Calculated properties

When CSi13 (R3m) is calculated with PBEsol, the elastic Debye temperature is 618.1 K.